DFT results

Task: estimate the PBEsol result for SrCaCo4N4 [I422].
Answer: ΔE_f -0.43 eV atom⁻¹

Q: What does MS2 give for KNaLiAu3P2 [R3m, No. 160] (remark: doubtful: it includes the strain energy of another functional's geometry)?
A: The ΔE_f is -0.38 eV atom⁻¹.

Q: What does HSE06+D3(BJ) give for Sn3SSe3Te2 [P3m1, No. 156] (P3m1-type order, 12% pairs of dissimilar atoms) (remark: doubtful: it includes the strain energy of another functional's geometry)?
A: The ΔE_f is -0.31 eV atom⁻¹.

Q: What does PBEsol give for MnNbRh2 [P4/mmm, No. 123]?
A: The ΔE_f is -0.24 eV atom⁻¹.